First-principles data

LDA gives a nanosheet of monoclinic S$_{4}$SnTi in Cm, no. 8 (3-layer stack) a work function of 6.49 eV.

WC predicts that a neutral missing nitrogen atom (VN) (next to 2 Hf and 4 Ti) in orthorhombic HfNTi in Cmmm, no. 65 (simulation box of 24 atoms) has an electronic density of states near the Fermi level (within about 0.4 eV) of 0.584 states/eV per atom.

PBE predicts that α-MoSi$_{2}$ (0 0 1) (15.7 Å slab) has an electronic density of states near the Fermi level (within about 0.2 eV) of 0.246 states/eV per atom.

PBEsol predicts that rhombohedral ordered ZnS$_{0.6}$Se$_{0.4}$ in R3m, no. 160 has a lattice parameter along the a axis of 3.862 Å, a c-axis length of 47.46 Å, a calculated density of 4.722 g/cm3, an average nearest-neighbor distance ⟨d$_{NN}$⟩ of 2.340 Å and a closest atom–atom distance of 2.312 Å.